Simulation summary

Formula, System, Functional, Mean in-plane Young's modulus of the sheet [N/m]
HfSe2, sheet, PET-OMAD-S (machine-learned potential), 59.73
TiS2, two-dimensional crystal, PBEsol, 85.09
Cd2SSe, two-dimensional crystal, PBEsol, 63.78
ZrSSe, two-dimensional crystal, GFN1-xTB (tight binding), 45.14
PtS2, sheet, PBE, 79.86
InBiPI, two-dimensional crystal, r2SCAN, 48.38
SnS2, two-dimensional crystal, PBE, 65.18
MoSSe, two-dimensional crystal, r2SCAN, 88.73
Bi2Te3, two-dimensional crystal, CHGNet 0.3.0 (machine-learned potential), 6.93
Si, two-dimensional crystal, LDA, 74.01
InGaSe2, two-dimensional crystal, PET-MAD-S 1.6 (machine-learned potential), 60.10
WO2, two-dimensional crystal, PBEsol, 244.3